Calculated properties

Formula & Symmetry & System & Method & Mean atomic volume [Å³/atom] \\
\hline
RhCo$_{3}$Al$_{4}$ & P4/mmm, No. 123 & +2.25% uniaxial strain along [001] & SOGGA & 11.8 \\